* Al₃As₃Ga₃P₂Sb [P31m]: PBEsol0 (remark: doubtful: it includes the strain energy of another functional's geometry) energy relative to the composition-weighted average of GaAlAsSb and GaAlAsP in their P3m1 forms -5.570 meV/atom